First-principles data

The arsenic-hydrogen pair (As(Ga)–Hᵢ) in zinc blende GaAs (charge -1, atom: Ga with 4 As at 2.41 to 2.48 Å, 4.5 Å from the defect) was studied in r2SCAN ΔSCF (remark: such values missed their lab check, which had only other elements; one k-point can split like atoms by about 0.3 eV), where its core-level Ga 2p binding-energy shift (relative to the perfect crystal) equals -0.37 eV, its initial-state part of the Ga 2p shift (relative to the perfect crystal) equals -0.35 eV and its final-state (screening) part of the Ga 2p shift (relative to the perfect crystal) equals -0.02 eV.